Calculated properties

formula & space group & case & method & result \\
\hline
La2PTe & R-3m & - & HSE06 hybrid DFT & minimum optical phonon frequency ω$_{min}$ at the Γ point (imaginary modes negative) 101.1 cm-1 \\
tetragonal CaMgSb & I4/mmm & - & DFT (PBEsol) & minimum optical phonon frequency ω$_{min}$ at the Γ point (imaginary modes negative) 72.39 cm-1 \\
trigonal Ge$_2$Bi$_2$S$_5$ & P$\bar{3}$m1 & - & DFT-LDA & minimum optical phonon frequency ω$_{min}$ at the Γ point (imaginary modes negative) -63.48 cm-1 \\
triclinic H$_3$S$_2$ & P1 & under an applied pressure of 1.5 GPa & rVV10 & minimum optical phonon frequency ω$_{min}$ at the Γ point (imaginary modes negative) 65.18 cm-1 \\
tetragonal Fe$_4$HfSi$_3$ & P4/mmm & ε$_{biax}$ = -1% in the (001) plane & HSE06 hybrid DFT & minimum optical phonon frequency ω$_{min}$ at the Γ point (imaginary modes negative) 180.0 cm-1 \\
InGaAl₃Sb₅ & Imm2 & - & r2SCAN meta-GGA & minimum optical phonon frequency ω$_{min}$ at the Γ point (imaginary modes negative) 41.55 cm-1 \\
Co2RhNi3Mg6 & Immm & - & SevenNet-l3i5 (machine-learned potential) & minimum optical phonon frequency ω$_{min}$ at the Γ point (imaginary modes negative) 77.39 cm-1 \\
rhombohedral RbScC$_2$O$_6$ & R$\bar{3}$ & - & HSE06 hybrid DFT & minimum optical phonon frequency ω$_{min}$ at the Γ point (imaginary modes negative) 83.11 cm-1 \\
ScB3N4 & P-4m2 & - & PET-OMat-S (machine-learned potential) & minimum optical phonon frequency ω$_{min}$ at the Γ point (imaginary modes negative) 122.7 cm-1 \\
Hf2ZrSeTe5 & P3m1 & at 2 GPa & r2SCAN+D3(BJ) & minimum optical phonon frequency ω$_{min}$ at the Γ point (imaginary modes negative) 23.28 cm-1 \\
tetragonal PdGa$_2$ & I4/mcm & - & DFT (PBEsol) & minimum optical phonon frequency ω$_{min}$ at the Γ point (imaginary modes negative) 64.39 cm-1 \\
trigonal Ba$_2$CaTe$_3$ & P$\bar{3}$m1 & - & N12 & minimum optical phonon frequency ω$_{min}$ at the Γ point (imaginary modes negative) 53.12 cm-1; mean clamped-ion dielectric constant 6.442; orientationally averaged refractive index in the long-wavelength limit 2.538 \\
trigonal Mo$_3$S$_2$Se$_4$ & P$\bar{3}$m1 & - & rVV10 & minimum optical phonon frequency ω$_{min}$ at the Γ point (imaginary modes negative) 18.71 cm-1 \\
orthorhombic TiMo$_2$VSi$_4$ & Pmm2 & - & DFT (PBEsol) & minimum optical phonon frequency ω$_{min}$ at the Γ point (imaginary modes negative) 113.4 cm-1; e-ph coupling constant 0.473; electron mean free path (EMFP) at room temperature 4.811 nm \\
In2GaAs3 & P3m1 & - & r2SCAN meta-GGA & minimum optical phonon frequency ω$_{min}$ at the Γ point (imaginary modes negative) 30.90 cm-1 \\
PbSnSeS & Pmm2 & +3% biaxial strain in the (100) plane & DFT-LDA & minimum optical phonon frequency ω$_{min}$ at the Γ point (imaginary modes negative) -99.55 cm-1 \\
trigonal Ta$_2$TiV$_2$N$_5$ & P3m1 & - & PET-OMAD-S (machine-learned potential) & minimum optical phonon frequency ω$_{min}$ at the Γ point (imaginary modes negative) 81.81 cm-1 \\
MgPtPd2 & P4/mmm & - & PET-OMat-S (machine-learned potential) & minimum optical phonon frequency ω$_{min}$ at the Γ point (imaginary modes negative) 117.5 cm-1 \\
cubic PoO$_2$ & Fm$\bar{3}$m & - & DFT (PBEsol) & minimum optical phonon frequency ω$_{min}$ at the Γ point (imaginary modes negative) 133.6 cm-1 \\
rhombohedral Sc$_2$SeP & R$\bar{3}$m & - & HSE06 hybrid DFT & minimum optical phonon frequency ω$_{min}$ at the Γ point (imaginary modes negative) 169.7 cm-1 \\
rhombohedral InWN$_3$ & R3c & lattice fixed to that of YWN$_3$ & DFT (PBEsol) & minimum optical phonon frequency ω$_{min}$ at the Γ point (imaginary modes negative) 111.4 cm-1; mean clamped-ion dielectric constant 13.13; orientationally averaged refractive index in the long-wavelength limit 3.624; optical anisotropy Δn (n$_e$ − n$_o$) -0.727 \\
monoclinic Cd$_4$Zn$_2$SeS$_3$Te$_2$ & C2 & ε$_{biax}$ = -1.5% in the (001) plane & r2SCAN meta-GGA & minimum optical phonon frequency ω$_{min}$ at the Γ point (imaginary modes negative) 34.82 cm-1 \\
trigonal W$_2$MoGeC$_4$ & P3m1 & - & DFT (PBEsol) & minimum optical phonon frequency ω$_{min}$ at the Γ point (imaginary modes negative) 45.73 cm-1 \\
monoclinic NaIn$_2$GaI$_4$ & P2/m & - & r2SCAN meta-GGA & minimum optical phonon frequency ω$_{min}$ at the Γ point (imaginary modes negative) 22.75 cm-1; mean clamped-ion dielectric constant 5.977; orientationally averaged refractive index in the long-wavelength limit 2.445 \\